r2SCAN+rVV10 shifted to the HSE06 gap predicts that U$_{2}$SrRb$_{2}$S$_{7}$ in No. 139 has a refractive index at 589 nm (across c) of 2.93 and a refractive index at 589 nm (along c) of 2.89.
r2SCAN meta-GGA gives SnGa$_{5}$Ca$_{5}$ in No. 187 a states at Fermi level with spin-orbit coupling of 0.35 per eV per atom.
r2SCAN shifted to the HSE06 gap gives Sr2BiRuO6 in P21/c a refractive index at 589 nm (at 59° from c) of 2.47, a refractive index at 589 nm (at 25° from a) of 2.60 and a refractive index at 589 nm (along b) of 2.68.
r2SCAN meta-GGA gives Mg$_{2}$LaGeN in No. 63 an absorption of a small sphere in water (400 to 700 nm) of 11 μm²/μm³ and an absorption of a small sphere in water (700 to 1350 nm) of 2.0 μm²/μm³.
r2SCAN with spin–orbit coupling predicts that C$_{16}$H$_{15}$N$_{3}$ in No. 2 has a r2SCAN gap with the coupling of 2.38 eV.
r2SCAN meta-GGA gives In5S7 in C2/m a daylight through a 10 nm film of 58 %, a width of hyperbolic range of 0.83 eV and a mean interband ε2 from 800 to 2500 nm of 2.3.
r2SCAN meta-GGA gives Al$_{8}$Cu$_{4}$Hf in No. 139 an energy of formation of -0.25 eV per atom.
r2SCAN+rVV10 predicts that VTa$_{2}$Te$_{6}$ in No. 12 has a plasma frequency of 1.70 eV, a rms Fermi velocity of 3.76 ×10⁵ m/s, a resistivity times mean free path of 72.2 ×10⁻¹⁶ Ω m², a lowest plasma frequency of 0.97 eV, a highest plasma frequency of 2.55 eV and a resistivity times mean free path along best axis of 36.5 ×10⁻¹⁶ Ω m².
r2SCAN+rVV10 gives RbKPuBr6 in P-31c, No. 163 a magnetisation of 0.13 T.
r2SCAN meta-GGA gives Pt$_{2}$IrLi in No. 65 a mean Bader charge (Li) of 0.87 e, a mean Bader charge (Ir) of -0.09 e and a mean Bader charge (Pt) of -0.39 e.
r2SCAN meta-GGA gives Au$_{9}$Ag$_{2}$Ge in No. 123 a permittivity at 633 nm (ε1) of -15 and a permittivity at 633 nm (ε2) of 12.
r2SCAN+U predicts that MgMn$_{5}$CrP$_{6}$O$_{24}$ in No. 1 has an energy above hull of 51 meV/atom and a density of 3.49 g/cm³.
r2SCAN meta-GGA predicts that Ga$_{3}$PdRhSc$_{3}$Ge in No. 174 has a plasma frequency of 3.33 eV, a rms Fermi velocity of 4.12 ×10⁵ m/s, a resistivity times mean free path of 18.8 ×10⁻¹⁶ Ω m², a lowest plasma frequency of 2.62 eV, a highest plasma frequency of 4.43 eV and a resistivity times mean free path along best axis of 10.2 ×10⁻¹⁶ Ω m².
r2SCAN meta-GGA gives GaPt$_{2}$Sc$_{2}$ in No. 71 an absorption of a small sphere in water (400 to 700 nm) of 18 μm²/μm³ and an absorption of a small sphere in water (700 to 1350 nm) of 7.5 μm²/μm³.
r2SCAN meta-GGA predicts that Hf$_{3}$ScMg$_{2}$N$_{6}$ in No. 12 has a volume of 11.3 Å³ per atom.
HSE06 hybrid DFT predicts that CsCl3 in Pnma has a calculated band gap of 3.88 eV.